{"compound": "MgGaAlSe3Te", "space_group": "P1, no. 1", "method": "PET-OMat-S (machine-learned potential)", "mean atomic volume [Å³/atom]": 28.1}
{"compound": "Ba4N2ClI", "space_group": "C2/m, no. 12", "method": "PBEsol", "remark": "doubtful: it relaxed to a cell whose proportions differ from the given one's by over 8%", "mean atomic volume [Å³/atom]": 28.6}